DFT results

formula; symmetry; case; functional; remark; WF [eV]
Mg2YPd4Al; R-3m; (11-20) slab, 4.5 Å thick film; HISS; -; 3.57
RuPd5GeSi2; Amm2; (110) slab, 3.5 Å thick film; r2SCAN+SOC; -; 4.56
Ta2WMo2S10; -; nanosheet; mBEEF; -; 6.18
C14 Laves phase ScTc2; P63/mmc; (10-10) surface, 9.0 Å film; LDA; -; 3.38
PtNi3; R-3m; (10-10) surface, 5.3 Å film; HISS; -; 4.58
Cr3C; Pnma; (010) slab, 16.5 Å thick film; HSE12s; -; 4.41
TiAuAl; I4mm; (110) slab, 6.2 Å thick film; r2SCAN+rVV10; -; 4.43
Mg5In; R32; (10-10) slab, 4.7 Å thick film; r2SCAN; -; 3.75
BaZn2Bi2; I4/mmm; (100) surface, 7.5 Å film; r2SCAN; -; 3.52
Zr6MoAg; C2/m; (100) surface, 11.6 Å film; BEEF-vdW; -; 4.02
Sc4AgCu2Ga; R-3m; (10-10) surface, 4.0 Å film; r2SCAN+D3(BJ); -; 3.31
TiV2Cr; P4/mmm; (110) slab, 6.2 Å thick film; r2SCAN+rVV10; -; 4.78
Pd2Au5Ag2; C2/m; (100) surface, 8.5 Å film; SCAN+rVV10; doubtful; 5.03
Ti4AuIn3; P4/mmm; (110) slab, 10.4 Å thick film; HSE06; -; 4.12
Mg4Pt2PdAg; R-3m; (11-20) slab, 11.2 Å thick film; HSE06; -; 4.08
TaNbVW; -; slab model of the (110) surface, around 11 angstroms thick, outermost niobium swapped out for hafnium; HSE06; -; 4.69
SrPtIn; P2_13; (001) slab, 3.5 Å thick film; r2SCAN; -; 3.64
Cr4N; Fdd2; (010) slab, 9.2 Å thick film; HSE06; -; 3.66
TaMoN2; P-3m1; (10-10) slab, 12.4 Å thick film; mBEEF; -; 4.17
MgTiAu4; P4/mmm; (110) slab, 7.2 Å thick film; HSE06; -; 4.49
TaRu2In; Fm-3m; (110) slab, 6.7 Å thick film; WC; -; 4.53
PtCu3; I4/mmm; (100) slab, 3.7 Å thick film; HSE06; -; 4.76
LiYbPb; P-6m2; (11-20) surface, 9.7 Å film; r2SCAN+rVV10; -; 3.55
CoSn2; I4/mcm; (100) slab, 12.6 Å thick film; GAM; -; 4.08